* first transition state in the aqueous oxidation of the Ge-Sn bond of Ge(OH)3-SnH3 (a cluster model of GeSn) by HO2⁻, 3 further explicit waters, etchant at 1 mol/L, multistep oxidation; at this point: Ge-O forms: ωB97M-V/SMD//B3LYP-D4 Ge-Sn Wiberg bond order (bond to the leaving group) 0.87, intrinsic atomic orbital charge on the central Ge 1.24 e, intrinsic atomic orbital charge on the leaving Sn 0.53 e, Ge-O Wiberg bond order (forming bond) 0.18
* amorphous SiO2 surface bearing 4.1 OH groups per nm², bis(ethylcyclopentadienyl)ruthenium adsorbed on a full inhibitor layer of acetic acid (bound by AcOH + OH* → C2H3O2* + H2O; 3.4 per nm²), less one molecule per cell,, supercell area 1.45 nm², p_gas = 10 Pa: transition-state theory on r2SCAN+rVV10 (remark: not checked against measurements; one patch of a glass that a learned potential made; the slab has a lower form; with estimated vibrations) log10 of the equilibrium fractional coverage by the intact molecule, ignoring reactions (250 °C) -7.9
* α-quartz GeO2 in P3121, vacancy of Ge, charge -1, spin 1/2, about C1 symmetry, nucleus: Ge with 4 O at 1.74 to 1.77 Å, 1.77 Å from the atom with the most spin: r2SCAN on HSE06 geometries (remark: this charge is never the stable one) quadrupole coupling eQVzz/h of ⁷³Ge 7.56 MHz, net spin on the atom (in its Voronoi cell) -0.009 electrons
* 4H-SiC in P6_3mc, no. 186, N_i, 4H polytype, charge +1, C1 but nearly Cs symmetry, local vibrational mode: the highest of 3, mainly a stretch of C-N: RPBE at r2SCAN's lattice harmonic wavenumber 1392 cm-1